{"formula": "Ti2FeIr2PdGa2", "sg": "P-4m2", "xc": "HISS", "calculated band gap [eV]": 0.00}
{"formula": "WB", "sg": "C2/c", "case": "Cd atom occupying a W lattice site, 1 in 14", "xc": "r2SCAN+rVV10+SOC", "remark": "doubtful: it includes the strain energy of another functional's geometry", "substitution energy [eV]": 3.59}
{"formula": "BaTl2Cr2O8", "sg": "R-3m", "case": "neutral O vacancy (2-fold site), 26-atom cell, from the pure elements", "xc": "r2SCAN", "remark": "doubtful", "defect formation energy [eV]": 3.95}
{"formula": "Nb3W4Mo4", "sg": "C2/m", "case": "(110) surface, 8.9 Å film", "xc": "r2SCAN", "density of states within about 0.2 eV of the Fermi level [states/eV per atom]": 0.703}
{"formula": "ScRuAl5", "sg": "P4/mmm", "case": "Au substituting for Ru, 1 in 4", "xc": "r2SCAN", "lattice constant a [Å]": 4.222, "lattice constant c [Å]": 6.730, "mean distance from the doped site to its 8 nearest neighbours [Å]": 2.588, "change in volume per atom [%]": 1.181}
{"formula": "SrY2O4", "sg": "Fd-3m", "case": "In substituting for Y, 1 in 8", "xc": "r2SCAN", "substitution energy [eV]": 5.26}
{"formula": "LaZnSi", "sg": "P-6m2", "case": "(11-20) slab, 23.0 Å film", "xc": "PBEsol", "surface energy [J/m²]": 1.43}
{"formula": "Ba2OFAt", "sg": "C2/m", "case": "neutral F vacancy, 30-atom cell", "xc": "PBEsol", "net spin moment of the cell [μB]": 1, "largest spin moment on one atom [μB]": 0.035}
{"formula": "ordered Cd0.8Zn0.2Se0.2Te0.8", "sg": "Cm", "xc": "HSE06", "calculated band gap [eV]": 1.46}
{"formula": "V4CrMn", "sg": "P4/mmm", "case": "(110) slab, 6.1 Å film", "xc": "HSE12s", "work function [eV]": 4.85}
{"formula": "Sr2Ag3Zn4Sn", "sg": "C222", "case": "Ga atom occupying a Zn lattice site (site 1 of 3), 1 in 12", "xc": "r2SCAN", "substitution energy [eV]": -0.24}
{"formula": "Ni2AgAl3", "sg": "P3m1", "case": "(11-20) slab, 4.2 Å film", "xc": "PET-OMat-S (machine-learned potential)", "surface energy [J/m²]": 1.31}